Computed values

Ti3Ir2Ge3 (P-62m), Ga substituting for Ge, 1 in 9 / BLYP (remark: doubtful: it includes the strain energy of another functional's geometry) / substitution energy -0.13 eV
Ni1 Pd1 Sb1 (F$\bar{4}$3m), (110) slab, 4.1 Å film / r²SCAN+rVV10 / surface energy 1.41 J/m²
As2 Cd2 K1 Rb1 (P$\bar{3}$m1) / r2SCAN meta-GGA / lattice constant a 4.548 Å / lattice constant c 10.39 Å
KCuH2 (I-42d) / r2SCAN meta-GGA (remark: doubtful) / mean electron effective mass 0.41 electron masses
Fr2 I5 Na3 (C2/m) / r2SCAN meta-GGA / elastic Debye temperature 108.5 K
Ga6 In1 Sb7 (P1), neutral antisite In on the Ga sublattice (site 1 of 6), 28-atom cell, from the pure elements / MACE-MPA-0 (machine-learned potential) / formation energy 0.14 eV
Ta3Mo2Rh (Cmmm), (010) surface, 20.1 Å film / r²SCAN+SOC / work function 4.81 eV
Fe8 Ir1 (I4/mmm) / DFT (PBEsol) / volume 11.5 Å³ per atom
Cu1 F6 Rh1 (R$\bar{3}$) / DFT (PBEsol) / largest spin moment on one atom 0.775 μB
Hf1 Mn2 Pt9 (P4/mmm), Ag-on-Pt substitution (site 4 of 4), 5.56% Ag / PBEsol+DMFT / largest lasting moment of a d shell in the paramagnet 3.997 μB / largest instantaneous moment of a d shell 4.091 μB
Au4 Nb1 Ta1 (Cmmm) / r2SCAN meta-GGA / mean distance from Ta to its 14 nearest neighbours 2.977 Å
La1 Pd1 Ru1 Si2 (I$\bar{4}$m2), (100) slab, 12.3 Å film / vdW-DF2 / density of states within about 0.2 eV of the Fermi level 0.496 states/eV per atom
Cd2 Mg1 S1 Se2 (Immm) / OFR2 (remark: doubtful) / mean electron effective mass 0.23 electron masses
Ca2MnPd9 (P4/mmm), neutral H interstitial, 24-atom cell / TM / density of states within about 0.4 eV of the Fermi level 0.740 states/eV per atom / spin polarisation near the Fermi level -4.41 % / net spin moment of the cell 9.267 μB / largest spin moment on one atom 3.931 μB
FrNa2SbS4 (I-42m) / HSE06 hybrid DFT / formation energy -0.91 eV per atom
Ga1 Ge1 Pt1 (F$\bar{4}$3m), (110) slab, 10.5 Å film / r2SCAN meta-GGA / surface energy 1.07 J/m²